{"compound": "Hf₆CuAg₅", "space_group": "Cmm2, No. 35", "method": "LDA", "remark": "doubtful: it includes the strain energy of another functional's geometry", "ΔE_mix vs. P4/nmm HfCu and P4/nmm HfAg [meV/atom]": 14.73}